Computed values

[LDA] tetragonal In2Zn [I4/mcm], (101)-oriented surface, 4.3 Å thick film (remark: doubtful: it includes the strain energy of another functional's geometry): specific surface energy = 0.77 J/m^2
[PBE] B1 hafnium monocarbide: average DOS within approximately ±0.2 eV of the Fermi level = 0.132 states/eV per atom
[PBE] MgZnCdO3 [Cm]: directionally averaged hole effective mass (harmonic mean) = 0.590 m0
[PBE+D3] Rb2Li2SeS [P21/m]: calculated largest energy gap near the Fermi level = 2.535 eV, calculated E_gap (HOMO-LUMO) = 2.535 eV